{"compound": "Mg1 Pb1 S1 Se1", "space_group": "R3m, No. 160", "method": "HSE06 hybrid DFT", "theoretical minimum direct band gap [eV]": 1.465}
{"compound": "Cd4SSe3", "space_group": "Pmm2", "method": "DFT-LDA", "hole conductivity effective mass (directional harmonic mean) [m_0]": 0.125}